Q: What does r²SCAN+rVV10 give for a surface Ge atom (bonded to H and 2 Ge, and to N of the adsorbate; level with the adsorbate-free surface's top heavy atom) beside reacted NF3 (split into F2N (on Ge) and F (on Ge)) on Ge(100)-(2×1), with one H on each dimer atom (coverage 0.78 per nm²) (remark: other products may be lower)?
A: The germanium–hydrogen bond length is 1.55 Å, the germanium–germanium bond length is 2.43 Å and the Ge(surface)-N(adsorbate) bond distance is 1.98 Å.